Computed values

reaction MoH2Cp2* → MoHCp2* + H* on Mo(110) precovered with 11.4 O per nm², slab area 1.75 × 10⁻¹⁴ cm² per cell by RPBE//rev-vdW-DF2 (remark: the layer has a lower arrangement that the search missed; the barrier may be far too high, as the path may not begin at the reactant's lowest pose; the layer rearranges into a higher form than its reference, and a lower one may exist; a lower path, on which other bonds change too, may exist) → apparent activation energy relative to the gas-phase reactant 2.82 eV
reaction Ru(C6H6)(tmm)* → Ru(cyclo[CCHCHCHCHCH])(tmm)* + H* on Ru(0001), tmm: trimethylenemethane by RPBE//rev-vdW-DF2 → apparent activation energy relative to the gas-phase reactant 0.94 eV